compound, space group, functional, result
monoclinic FrMn2P6O18, C2/m, r²SCAN+U, Mn-3d N(EF) per eV per Mn atom 0.78; P-3p N(EF) per eV per P atom 0.009; O-2p N(EF) per eV per O atom 0.049
orthorhombic Sr2Mo2O5N, Pmmm, r²SCAN+U, Sr-4d N(EF) per eV per Sr atom 0.037; Mo-4d N(EF) per eV per Mo atom 0.57; O-2p N(EF) per eV per O atom 0.12; N-2p N(EF) per eV per N atom 0.11
orthorhombic intermetallic Ru2RhGa3, Cmmm, r²SCAN, Ru-4d N(EF) per eV per Ru atom 1.15; Rh-4d N(EF) per eV per Rh atom 0.43; Ga-4s N(EF) per eV per Ga atom 0.009; Ga-4p N(EF) per eV per Ga atom 0.10
CuMgRhO4, Imma, r²SCAN+U, Cu-3d N(EF) per eV per Cu atom 0.089; Rh-4d N(EF) per eV per Rh atom 0.90; O-2p N(EF) per eV per O atom 0.20
Ni7Ir2Cu2, P-1, r²SCAN, Ni-3d N(EF) per eV per Ni atom 0.96; Ir-5d N(EF) per eV per Ir atom 0.99; Cu-3d N(EF) per eV per Cu atom 0.25
trigonal SnGeTe3, P-31m, r²SCAN+rVV10, Sn-5s N(EF) per eV per Sn atom 0.46; Sn-5p N(EF) per eV per Sn atom 0.067; Ge-4s N(EF) per eV per Ge atom 0.008; Ge-4p N(EF) per eV per Ge atom 0.039; Te-5s N(EF) per eV per Te atom 0.007; Te-5p N(EF) per eV per Te atom 0.50
orthorhombic intermetallic Rh2Pd3Pt3, Pmmm, r²SCAN, Rh-4d N(EF) per eV per Rh atom 1.79; Pd-4d N(EF) per eV per Pd atom 0.99; Pt-5d N(EF) per eV per Pt atom 1.18
tetragonal CeAcSbO2, I4mm, r²SCAN, Ce-5d N(EF) per eV per Ce atom 0.080; Ce-4f N(EF) per eV per Ce atom 1.44; Ac-6d N(EF) per eV per Ac atom 0.089; Ac-5f N(EF) per eV per Ac atom 0.036; Sb-5s N(EF) per eV per Sb atom 0.021; Sb-5p N(EF) per eV per Sb atom 0.70